Calculated properties

Hf(OMe)4 adsorbed on amorphous Al2O3 with 7.2 OH per nm², adsorbed without dissociation, 0.90/nm² | RPBE-D3//r2SCAN+rVV10 (remark: not checked against measurements; partly dissociated, with a bond stretched by over 18%; one small patch, and a learned potential made the glass; counts from the monomer, though the vapour can be largely dimers; the surface is metastable, as it has a lower form; a bond of the surface opens) | adsorption energy (negative if bound) -2.15 eV
Ta(NMe2)5 adsorbed on bare Si(100), with buckled dimers (p(2×2)), coverage 0.85 per nm², intact | rev-vdW-DF2//r2SCAN+rVV10 (remark: the same calculation in r2SCAN+rVV10 missed its lab check; partly dissociated, with a bond stretched by over 18%; at best metastable, as a reacted form is lower in r2SCAN+rVV10) | adsorption energy (negative if bound) -1.90 eV